DFT results

ClLaNiO6 (space group P312, trigonal) by DFT-r2SCAN (remark: not the ground state; doubtful) -> mean electron effective mass 1.86 m_e
PbSnTe2 (space group P2/m) by DFT-r2SCAN -> energy relative to the C2/m order 2.744 meV/atom